Simulation summary

| formula | symmetry | case | functional | remark | result | experimental value |
|---|---|---|---|---|---|---|
| monoclinic Rh3Ni2 | C2/m, No. 12 | - | DFT-r2SCAN | - | E_form 0.05 eV per atom | - |
| trigonal Sc6Sn2N | P-3m1, No. 164 | - | DFT-PBEsol | without LO-TO splitting | ω_max(Γ) 482 cm-1 | - |
| orthorhombic Al3B2As5 | Imm2, No. 44 | - | r2SCANh | - | V/N 18.8 Å³/atom | - |
| SrGaN | P4/nmm | -1% uniaxial strain along [100] | DFT-r2SCAN | - | V/N 18.6 Å³/atom | - |
| monoclinic HgZn4SeTe4 | Cm, No. 8 | -0.75% (001) biaxial strain | PET-OMAD-S (machine-learned potential) | - | lowest zone-center optical phonon frequency (negative if imaginary) 22.60 cm-1 | - |
| tetragonal Na2Mg2PSb | P4mm, No. 99 | - | BLYP | - | mh* (harmonic average over directions) 0.506 mₑ; Voigt–Reuss–Hill shear modulus 14.67 GPa; polycrystalline Young's modulus (Hill) 37.74 GPa; C11 67.51 GPa; C12 4.62 GPa | - |
| zinc aluminate spinel | Fd-3m, No. 227 | - | DFT-PBEsol | - | low-frequency dielectric constant 9.0 | static permittivity 8.5 (ceramic, at 12.3 GHz) |
| tetragonal YCu2Ge2 | I4/mmm, No. 139 | - | DFT-PBEsol | - | density of electronic states g(E) within roughly 0.2 eV on either side of the Fermi level 0.228 states/eV per atom; direction-averaged Drude plasma frequency 4.916 eV; ωp (basal plane) 4.929 eV; c-axis Drude plasma frequency 4.889 eV; directionally averaged resistivity–mean free path product 16.68 10⁻¹⁶ Ω m²; resistivity–mean free path product in the basal plane 17.81 10⁻¹⁶ Ω m² | - |
| hexagonal AgZr4InC2 | P-6m2, No. 187 | - | DFT-PBEsol | - | bulk modulus K 125 GPa | - |
| Ti6Nb2PdPt3 | I4mm | - | optB88-vdW | doubtful: it includes the strain energy of another functional's geometry | ΔE_mix vs. P4/mmm Ti3NbPd2 and P4/mmm Ti3NbPt2 -7.048 meV atom⁻¹ | - |
| trigonal InGa2Al3Se3S3 | P31m, No. 157 | - | PET-MAD-S 1.6+D3(BJ) (machine-learned potential) | - | bulk modulus K 32 GPa | - |
| ScZn2 | Fd-3m | - | DFT-r2SCAN | - | V/N 16.6 Å³/atom | - |